[r2SCAN] tetragonal Hg2 La1 Pd5 (I4/mmm), (114) facet: surface energy = 0.93 J/m²
[G0W0 with spin-orbit coupling] trigonal Cs1 Hf2 In1 O12 Rb3 Sb1 Zr1 (P3m1): calculated band gap = 5.20 eV
[r2SCAN] ThB2C (R-3m): bulk modulus = 185 GPa
[r2SCAN] W3Te2Se4 (Cm): calculated band gap = 1.14 eV
[the study of doping limits (r2SCAN+rVV10, against HSE06's band edges)] orthorhombic Ag1 Br1 Se1 Zn1 (Pca21): p-type doping limit above the valence-band top = 0.36 eV, n-type doping limit below the conduction-band bottom = 1.09 eV, lower doping limit = 0.36 eV
[r2SCANh] V7SiO20 (P1): net magnetic moment = 0.00 μB per atom
[r2SCAN] tetragonal Co2 Ge2 U1 (I4/mmm): bulk modulus = 134 GPa
[r2SCAN+rVV10] monoclinic H4 Li2 O6 Te1 (C2/m), metal: Li: reduction limit against Li = 2.98 V, capacity for Li of the first step of reduction = 111 mAh/g, oxidation limit against Li = 3.91 V, capacity for Li of the first step of oxidation = 89 mAh/g
[r2SCAN] orthorhombic Al1 Cs1 O4 Te1 (Cmc21): net magnetic moment = 0.00 μB per atom
[RPBE] hexagonal Co1 Tc3 (P63/mmc), (0001) facet (remark: on (0001), next to Co and Tc): barrier to splitting gaseous N2 in RPBE = 0.55 eV, barrier to splitting adsorbed N2 in RPBE = 1.00 eV, transition-state energy for splitting N2 in RPBE = 0.55 eV, energy of N2's fragments side by side in RPBE = -0.10 eV
[a learned potential, on a structure that the potential relaxed and DFT didn't] monoclinic Hf1 N5 Sc2 Sr1 Zr1 (Cm): volume by a learned potential, on a structure that it relaxed and DFT didn't = 12.55 Å³ per atom, formation energy by a learned potential, on a structure that it relaxed and DFT didn't = -1.772 eV per atom, energy above rivals by a learned potential, on a structure that it relaxed and DFT didn't = 97 meV per atom
[r2SCAN+rVV10] orthorhombic Ba1 Lu1 Se1 Sn2 Y1 (Amm2): formation energy = -1.24 eV per atom
[r2SCAN] monoclinic As16 Be1 Ca7 Mn16 (Pm): formation energy = -0.82 eV per atom
[r2SCAN+rVV10] MgZnO2 (I41/amd): net magnetic moment = 0.00 μB per atom
[r2SCAN] trigonal Ba9 O24 Sb2 V4 (P-3m1): shear modulus = 33 GPa, Young's modulus = 87 GPa
[r2SCAN] tetragonal Cu17 Ir1 P9 (I-4m2): volume = 13.5 Å³ per atom
[r2SCAN] orthorhombic Ca1 O3 Po1 (Pna21), (100) facet: surface energy = 0.77 J/m²
[PBEsol] Zr4Ti3Ge2C6 (P63/mmc): density = 6.19 g/cm³, energy above competing phases = 86 meV/atom, states at Fermi level = 0.17 per eV per atom
[r2SCAN+rVV10] hexagonal Bi4 Cs1 In1 Zr3 (P6/mmm): formation energy = -0.31 eV per atom
[r2SCAN] orthorhombic Be2 Cd1 Mg1 S4 (C2221): density = 3.04 g/cm³, energy above competing phases = 86 meV/atom, cohesive energy = 3.92 eV/atom
[r2SCAN+rVV10] monoclinic O4 Pb1 Te1 (C2/c): net magnetic moment = 0.00 μB per atom
[vdW-DF-cx] monoclinic H1 O4 Sc1 Te1 (P21/m): calculated least direct gap = 3.57 eV
[r2SCAN] Ru4Pt2Ga7 (I4/mmm), (112) surface: surface energy = 1.46 J/m²
[r2SCAN] hexagonal Al3 C4 Zr2 (P63/mmc): bulk modulus = 201 GPa [experiment: Al3 C4 Zr2 (P63mc): bulk modulus 195 GPa (ceramic)]
[PBEsol] hexagonal Be1 Cu3 Mg2 (P63/mmc): net magnetic moment = 0.00 μB per atom
[r2SCAN+rVV10] PbZn6Ga8Se20 (I-4): volume = 24.1 Å³ per atom
[r2SCAN] monoclinic Cu1 Ni1 S4 (P21/c), (010) facet, slab: large: adsorption energy of F by r2SCAN = 0.50 eV
[r2SCAN] triclinic Co9 Ga8 Sb2 (P-1): largest atomic moment = 0.96 μB, magnetisation = 0.28 T, size of the spin polarisation at Fermi level = 16 %, lead of parallel spins over the best other order = 7 meV per magnetic atom
[r2SCAN] orthorhombic Ga2 Li6 S12 W1 Zn3 (P222), (111) facet: surface energy = 0.38 J/m²
[r2SCAN] monoclinic O6 Si2 Sn1 (C2/c), (11-1) facet (remark: perhaps lowered by a distortion): surface energy = 1.68 J/m²
[HSE06] monoclinic Li4 O6 Te1 Zn1 (C2/m): calculated band gap = 4.31 eV
[r2SCAN+rVV10] orthorhombic Cd1 F3 In1 (Pnma): net magnetic moment = 0.00 μB per atom